Calculated properties

We ran r²SCAN on the F-43m GaAs host with zinc incorporated at 3.7% of the gallium lattice positions (8.1×10²⁰ cm⁻³) (non-SOC calculation, ordered array of neutral impurities, host at its undoped r2SCAN lattice constants) (remark: not checked against measurements) and found that its theoretical E_C − E_V of the undoped host is 0.926 eV.

When SiGe (F-43m) with Sn on 6.25% of the Ge sites (1.5×10²¹ cm⁻³) (ordered alloy, periodic array of neutral dopants, at the undoped r2SCAN lattice, no spin-orbit coupling) is calculated with TASK on r2SCAN geometries (remark: not checked against measurements), the theoretical E_C − E_V of the undoped host is 1.105 eV and the theoretical energy gap between the highest occupied and lowest unoccupied bands of the doped cell on the k-point mesh is 1.049 eV.